Computed values

Crystal & Symmetry & System & Functional & Result \\
\hline
hexagonal gallium nitride & - & B$_{\mathrm{Ga}}$–Fe$_{\mathrm{Ga}}$ center, charge -1, spin 2, about C1 symmetry, nucleus: Ga with 4 N at 1.92 to 1.96 Å, 3.18 Å from the atom with the most spin & DFT-HSE06 & C$_{Q}$(⁶⁹Ga) -8.55 MHz; EFG asymmetry parameter η 0.37; Voronoi spin population of the atom 0.006 electrons; spin-up minus spin-down s occupation in the atom's PAW sphere 0.002 electrons; spin-up minus spin-down p occupation in the atom's PAW sphere 0.002 electrons; integrated d spin density inside the atomic PAW sphere 0.002 electrons \\
beta-Ga2O3 & C2/m & Si on Ga's site next to Ti on Ga's site, charge +1, spin 1/2, on the Ga site with 4 O at a mean 1.84 Å and the Ga site with 6 O at a mean 2.00 Å, about Cs symmetry, nucleus: Ga with 4 O at 1.82 to 1.86 Å, 3.3 Å from the atom with the most spin, mean of 2 alike & PBEsol on HSE06 geometries & C$_{Q}$(⁶⁹Ga) 13.2 MHz; Voronoi spin population of the atom 0.003 electrons \\